Computed values

formula, case, functional, remark, E_rel (reference: AcB CbA stacking) [meV per unit cell], interlayer separation measured between the facing planes of atoms [Å]
bilayer of BiTeI (Te-Bi-I from the bottom) on BiTeI (I-Bi-Te from the bottom) midway between AcB CbA and AcB AcB stacking, "sites labeled bottom to top, uppercase for anions and lowercase for cations", rev-vdW-DF2, not checked against measurements; sensitive to the choice of valence shells, 12.71, 3.256
a bilayer of PtSSe (S-Pt-Se from the bottom) on PtSSe (Se-Pt-S from the bottom) with its upper layer shifted 7/12 of the cell's long diagonal from AcB BaC stacking, "sites lettered from the bottom, anions in capitals, AcB CbA is at 1/3", r2SCAN+rVV10, not checked against measurements, -14.21, 2.795